First-principles data

Task: estimate the DFT-PBEsol result for low kalsilite (KAlSiO4) (remark: without LO-TO splitting).
Answer: highest phonon wavenumber at q = 0 (without LO–TO splitting) 1100 cm⁻¹

Q: What does PBE+D3(BJ) give for ordered MoSe1.5Te0.5 [P3m1] (uniaxial strain ∥ [0001]: +1.5%, transverse dimensions constant) (remark: without LO-TO splitting)?
A: The highest phonon wavenumber at q = 0 (without LO–TO splitting) is 342 cm⁻¹.